Computed values

With LC-ωPBE-D3(BJ)/SMD//B3LYP-D4, we obtain for the rupture of the Si–F bond on acid (H$_3$O⁺) hydrolysis of SiH$_3$-F in water (3 extra explicit H2O, [etchant] = 1 M, associative pathway) (remark: this method missed its lab check; no saddle was found, so a constrained structure stands in for it; probably too high, as the hydronium must stay beside the bond) a relative Gibbs energy of TS1 (Si-O formation, 25 °C, separated reactants taken as zero) of 52.0 kJ mol⁻¹.
Calculations on aqueous-phase hydrolytic Si–Cl bond scission facilitated by NH$_3$ in the Si(SiH$_3$)$_3$–Cl cluster representing a halogen-etched Si surface (3 extra explicit H2O, [etchant] = 1 M, associative pathway) with LC-ωPBE-D3(BJ)/SMD//B3LYP-D4 (remark: this method missed its lab check; no saddle was found, so a constrained structure stands in for it) yield a relative Gibbs energy of TS1 (Si-O formation, 25 °C, separated reactants taken as zero) of 30.4 kJ mol⁻¹.